Task: estimate the r²SCAN+rVV10 result for an F atom (bonded to Al of the surface; accepting an H bond from O) of reacted HF (split into F (on Al) and H (on O)) on Al2O3(1-102) (α phase, clean surface) (adsorbed at a surface density of 0.82 × 10¹⁴ per cm²) (remark: other products may be lower).
Answer: F(adsorbate)-Al(surface) bond distance 1.72 angstrom, H···A hydrogen-bond length (accepted from O) 1.75 angstrom and height along the surface normal, measured from the adsorbate-free slab's topmost heavy atom 1.4 angstrom